Calculated properties

CaNiSn (P4/nmm, tetragonal) (+2% [001] uniaxial strain, lateral dimensions fixed) was studied in HLE17, where its near-Fermi-level density of states (DOS, window half-width ≈ 0.2 eV) equals 0.736 states/eV per atom.
Within LDA, MoIrAu (P21/m, monoclinic) (constrained to the MoIrNi lattice) is found to have a near-Fermi-level density of states (DOS, window half-width ≈ 0.2 eV) of 0.565 states/eV per atom.
PtAg3Cu4 (Pmm2, orthorhombic) was studied in r2SCAN, where its near-Fermi-level density of states (DOS, window half-width ≈ 0.2 eV) equals 0.229 states/eV per atom.
IrRh2Co2Pt3 (Fmmm, orthorhombic) was studied in r2SCAN, where its near-Fermi-level density of states (DOS, window half-width ≈ 0.2 eV) equals 0.873 states/eV per atom, its electron spin polarization in an energy window around E_F equals -21.45 % and its highest spin moment of any atom equals 2.184 Bohr magnetons.
Mg2Ni3Si (R-3m) (-3% uniaxial strain along [0001]) was studied in TM, where its near-Fermi-level density of states (DOS, window half-width ≈ 0.2 eV) equals 0.360 states/eV per atom, its strain energy per atom equals 9.483 meV per atom and its σ (uniaxial, tension positive) equals -7.839 GPa.
TiTa2CrN4 (R3m) was studied in PBEsol, where its near-Fermi-level density of states (DOS, window half-width ≈ 0.2 eV) equals 0.444 states/eV per atom, its electron spin polarization in an energy window around E_F equals 0.21 % and its highest spin moment of any atom equals 1.860 Bohr magnetons.
Within LAK, Zr3Ru2Pt (P4/mmm, tetragonal) ((001)-plane biaxial strain: +3%, cell clamped out of plane) is found to have a near-Fermi-level density of states (DOS, window half-width ≈ 0.2 eV) of 0.682 states/eV per atom.
Within PBEsol, Ca2ZnSb2 (C2/m, monoclinic) (+1% biaxial strain parallel to (010)) is found to have a near-Fermi-level density of states (DOS, window half-width ≈ 0.2 eV) of 0.174 states/eV per atom, a strain energy per atom of 1.324 meV per atom and a mean in-plane stress (negative in compression) of 0.809 GPa.
GaAlNBi (P3m1) was studied in LAK, where its near-Fermi-level density of states (DOS, window half-width ≈ 0.2 eV) equals 0.247 states/eV per atom.
Ru3Ni2Cu (P4mm, tetragonal) was studied in LDA, where its near-Fermi-level density of states (DOS, window half-width ≈ 0.2 eV) equals 1.244 states/eV per atom.
Within PBEsol, Rh (Fm-3m, cubic) is found to have a near-Fermi-level density of states (DOS, window half-width ≈ 0.2 eV) of 1.290 states/eV per atom and a Fermi-surface average of v_F of 6.190 10⁵ m/s.
Within WC, Rh7Sn3 (C2/m) (+3% uniaxial strain along [010]) is found to have a near-Fermi-level density of states (DOS, window half-width ≈ 0.2 eV) of 0.774 states/eV per atom.
Within r²SCAN+rVV10, V2RhS4Se2 (P3m1) is found to have a near-Fermi-level density of states (DOS, window half-width ≈ 0.2 eV) of 0.361 states/eV per atom, an electron spin polarization in an energy window around E_F of -39.32 % and a highest spin moment of any atom of 1.035 Bohr magnetons.
Within PBEsol, Ag3In2 (P-3m1) is found to have a near-Fermi-level density of states (DOS, window half-width ≈ 0.2 eV) of 0.260 states/eV per atom.
La2Zn5Al3 (P-4m2, tetragonal) was studied in PBEsol (remark: doubtful), where its near-Fermi-level density of states (DOS, window half-width ≈ 0.2 eV) equals 0.390 states/eV per atom.
MgSiB4 (P6/mmm) (on the lattice of MgAlB4) was studied in PBEsol, where its near-Fermi-level density of states (DOS, window half-width ≈ 0.2 eV) equals 0.152 states/eV per atom.
Ca2LaPt2PdGa3 (Amm2, orthorhombic) (pressure: 6 GPa) was studied in HSE06, where its near-Fermi-level density of states (DOS, window half-width ≈ 0.2 eV) equals 0.429 states/eV per atom.
Within AM05, U2NiAgSn2 (P-6m2, hexagonal) is found to have a near-Fermi-level density of states (DOS, window half-width ≈ 0.2 eV) of 1.583 states/eV per atom, an electron spin polarization in an energy window around E_F of 37.87 % and a highest spin moment of any atom of 2.242 Bohr magnetons.
Fe4CoIn2 (R-3m, rhombohedral) was studied in PBEsol, where its near-Fermi-level density of states (DOS, window half-width ≈ 0.2 eV) equals 0.652 states/eV per atom, its electron spin polarization in an energy window around E_F equals -19.99 %, its highest spin moment of any atom equals 2.424 Bohr magnetons, its magnetocrystalline anisotropy K per atom (K > 0 for an easy axis) equals -0.016 meV per atom, its volumetric magnetocrystalline anisotropy K_mc (positive for easy axis, negative for easy plane) equals -0.190 MJ/m³ and its orbital moment of the most magnetic element equals 0.058 Bohr magnetons.
PtZrMoSe6 (P3m1, trigonal) was studied in r²SCAN+SOC, where its near-Fermi-level density of states (DOS, window half-width ≈ 0.2 eV) equals 0.216 states/eV per atom.
Within PBEsol, FeCoSi (P63/mmc) is found to have a near-Fermi-level density of states (DOS, window half-width ≈ 0.2 eV) of 1.043 states/eV per atom, an electron spin polarization in an energy window around E_F of -43.41 % and a highest spin moment of any atom of 1.883 Bohr magnetons.
B2 CoGa (Pm-3m) (+1.5% biaxial strain in the (111) plane, other dimensions held) was studied in r²SCAN+rVV10, where its near-Fermi-level density of states (DOS, window half-width ≈ 0.2 eV) equals 0.644 states/eV per atom, its Fermi-surface average of v_F equals 2.565 10⁵ m/s, its strain energy per atom equals 7.717 meV per atom and its mean in-plane stress (negative in compression) equals 6.875 GPa.
Within PBEsol, Ti2Ga (Cmcm, orthorhombic) (+4.5% shear deformation between [001] and [100]) (remark: doubtful: the average over energy may be far from the value at the Fermi level itself, and can even change the other way) is found to have a near-Fermi-level density of states (DOS, window half-width ≈ 0.2 eV) of 1.002 states/eV per atom.
Within r²SCAN+D3(BJ)-ATM, AlB2 (P6/mmm, hexagonal) (-1% axial strain in the [1-100] direction) is found to have a near-Fermi-level density of states (DOS, window half-width ≈ 0.2 eV) of 0.115 states/eV per atom, a strain energy per atom of 1.658 meV per atom and a σ (uniaxial, tension positive) of -6.306 GPa.
VAu3 (Pm-3m, cubic) (constrained to the VPt3 lattice) was studied in HSE06, where its near-Fermi-level density of states (DOS, window half-width ≈ 0.2 eV) equals 0.388 states/eV per atom, its electron spin polarization in an energy window around E_F equals 4.99 %, its elastic stiffness c44 equals 76.88 GPa and its highest spin moment of any atom equals 2.675 Bohr magnetons.
gamma-CuTi-type TiAg (+1.6% axial strain in the [110] direction) was studied in HSE06, where its near-Fermi-level density of states (DOS, window half-width ≈ 0.2 eV) equals 0.277 states/eV per atom, its strain energy per atom equals 0.997 meV per atom and its σ (uniaxial, tension positive) equals 1.327 GPa.
Within SCAN, Cr2TaWN4 (P3m1, trigonal) (remark: doubtful: the average over energy may be far from the value at the Fermi level itself, and can even change the other way) is found to have a near-Fermi-level density of states (DOS, window half-width ≈ 0.2 eV) of 0.384 states/eV per atom.
Ti2BiAs (R-3m) (on the lattice of Zr2BiAs) was studied in LDA, where its near-Fermi-level density of states (DOS, window half-width ≈ 0.2 eV) equals 0.776 states/eV per atom and its Fermi-surface average of v_F equals 2.301 10⁵ m/s.
TaAu (P4/mmm, tetragonal) was studied in HSE06, where its near-Fermi-level density of states (DOS, window half-width ≈ 0.2 eV) equals 0.519 states/eV per atom, its Fermi-surface average of v_F equals 7.839 10⁵ m/s, its shear modulus (VRH average) equals 84.87 GPa, its modulus of elasticity (Hill average) equals 224.4 GPa, its elastic stiffness c11 equals 337.9 GPa and its elastic stiffness c12 equals 134.7 GPa.
Hf3TiC3N (Amm2, orthorhombic) was studied in PBEsol, where its near-Fermi-level density of states (DOS, window half-width ≈ 0.2 eV) equals 0.195 states/eV per atom.
Within PBEsol, V4CrMo (Cmmm, orthorhombic) is found to have a near-Fermi-level density of states (DOS, window half-width ≈ 0.2 eV) of 1.141 states/eV per atom, a shear modulus (VRH average) of 60.64 GPa, a modulus of elasticity (Hill average) of 166.8 GPa, a ν_VRH of 0.375, an aggregate compressional wave velocity V_P of 6.368 km s⁻¹ and a polycrystalline transverse sound velocity of 2.845 km s⁻¹.
BaCu3O4 (Cmmm, orthorhombic) was studied in PBEsol, where its near-Fermi-level density of states (DOS, window half-width ≈ 0.2 eV) equals 0.338 states/eV per atom and its electron spin polarization in an energy window around E_F equals 1.69 %.